Simulation summary

[PBE0-D3(BJ)//ωB97X-D3(BJ)] reaction MoSF3(g) + e⁻ → MoSF2⁺(g) + F(g) + 2e⁻ (remark: not checked against measurements): thermochemical threshold energy at 0 K = 13.54 eV
[B2GP-PLYP-D3(BJ)//ωB97X-D3(BJ)] the gas-phase dissociative electron attachment e⁻ + PtCl2(CO)2 → PtCl(CO)2⁻ + Cl (remark: not checked against measurements): thermochemical threshold energy at 0 K = 0.06 eV
[r2SCAN-D4//ωB97X-D3(BJ)] the gas-phase ion-pair formation e⁻ + MoCl4(OEt) → MoCl3(OEt)⁺ + Cl⁻ + e⁻ (remark: not checked against measurements): thermochemical threshold energy at 0 K = 6.78 eV
[B2GP-PLYP-D3(BJ)//ωB97X-D3(BJ)] gas-phase dissociative electron attachment e⁻ + SnF4(NMe3) → SnF3(NMe3) + F⁻ (remark: not checked against measurements): thermochemical threshold energy at 0 K = 1.43 eV
[r2SCAN-D4//ωB97X-D3(BJ)] gas-phase ion-pair formation e⁻ + Hf(NMe2)2(OEt) → Hf(NMe2)(OEt)⁺ + NMe2⁻ + e⁻ (remark: not checked against measurements): thermochemical threshold energy at 0 K = 9.02 eV
[PBE0-D3(BJ)//ωB97X-D3(BJ)] gas-phase dissociative ionization e⁻ + tBuCl → tBu⁺ + Cl + 2 e⁻, parent molecule: tert-butyl chloride: thermochemical threshold energy at 0 K = 10.21 eV
[ωB97M-V//ωB97X-D3(BJ)] the gas-phase dissociative ionization e⁻ + Si(SiMe3)F2 → SiF2 + SiMe3⁺ + 2 e⁻ (remark: not checked against measurements): thermochemical threshold energy at 0 K = 7.32 eV
[r2SCAN-D4//ωB97X-D3(BJ)] the gas-phase ion-pair formation e⁻ + GaCl2(StBu) → GaCl2⁻ + StBu⁺ (rearranged) + e⁻ (remark: not checked against measurements): thermochemical threshold energy at 0 K = 6.54 eV
[ωB97M-V//ωB97X-D3(BJ)] appearance of Rh⁺ from gas-phase RhF under electron impact (co-products: F + 2 e⁻) (remark: not checked against measurements; an atom's spin-orbit lowering may be too small): thermochemical threshold energy at 0 K = 11.34 eV
[r2SCAN-D4//ωB97X-D3(BJ)] the gas-phase dissociative electron attachment e⁻ + CoI2 → CoI + I⁻ (remark: not checked against measurements): thermochemical threshold energy at 0 K = 0.10 eV
[ωB97M-V//ωB97X-D3(BJ)] gas-phase dissociative ionization e⁻ + MnCp2 → MnCp + Cp⁺ + 2 e⁻ (remark: not checked against measurements; a ground state's spin is unsure): thermochemical threshold energy at 0 K = 11.37 eV
[r2SCAN-D4//ωB97X-D3(BJ)] dissociative electron attachment to gas-phase FNO yielding NF⁻ + O (remark: not checked against measurements): thermochemical threshold energy at 0 K = 5.65 eV